First-principles data

With r2SCAN meta-GGA, we obtain for AuCa2As in Fm-3m (temperature: 300 K) a frequency at which the normalised accumulated lattice thermal conductivity reaches 50% of 92 cm-1 and a frequency at which the normalised accumulated lattice thermal conductivity reaches 90% of 183 cm-1.

Calculations on NbLi2F6 in P-31m with r2SCAN and HSE06 yield a strongest infrared line wavenumber of 324 cm-1, a highest infrared intensity among the vibrational modes of 1142 km/mol, a sum of infrared (IR) band intensities of 3435 km/mol and a maximum polar-mode LO frequency ωLO of 661 cm-1.

With HSE06 hybrid DFT, we obtain for SnAgTm in P63mc an intrinsic thermopower at 300 K with a scattering rate proportional to the density of states of 4 uV/K, an intrinsic thermopower at 600 K with a scattering rate proportional to the density of states of 8 uV/K and an intrinsic thermopower at 900 K with a scattering rate proportional to the density of states of 10 uV/K.

With r2SCAN meta-GGA, we obtain for 6H-ZnSe a Kurtz–Perry effective second-harmonic generation coefficient dKP of 13.6 pm/V, a maximum SHG coefficient d for parallel pump and harmonic polarizations of 25.8 pm/V and a Miller's delta of 0.088 pm/V.

With r2SCAN meta-GGA, we obtain for FeSbS in P21/c (temperature: 600 K) a frequency at which the normalised accumulated lattice thermal conductivity reaches 50% of 65 cm-1 and a frequency at which the normalised accumulated lattice thermal conductivity reaches 90% of 138 cm-1.

With r2SCAN+rVV10, we obtain for 1T-ZrSe2 in P-3m1 (temperature: 300 K) a lattice thermal conductivity of 8.1 W/(m K), a lattice thermal conductivity κ_pure of isotopically pure material of 8.2 W/(m K), a lattice thermal conductivity at a grain size of 100 nm of 4.8 W/(m K), a thermal diffusivity due to phonons of 5.2 mm²/s, a CV per unit volume of 1.54 MJ/(m³ K) and a mode-heat-capacity-weighted average anharmonic linewidth as a percentage of frequency of 1.8.

With r2SCAN+U, we obtain for CrPdO2 delafossite a one-dimensional r.m.s. amplitude of vibration of palladium atoms at 0 K of 0.035 Å, a one-dimensional r.m.s. amplitude of vibration of chromium atoms at 0 K of 0.035 Å and a one-dimensional r.m.s. amplitude of vibration of oxygen atoms at 0 K of 0.048 Å.

Calculations on electrons in Na2Si2O5 in P21/c with r2SCAN + SOC yield a S at carrier concentration 1e+18 cm⁻³ and T = 300 K of -403 uV/K, a S at carrier concentration 1e+19 cm⁻³ and T = 300 K of -212 uV/K and a S at carrier concentration 1e+20 cm⁻³ and T = 300 K of -71 uV/K.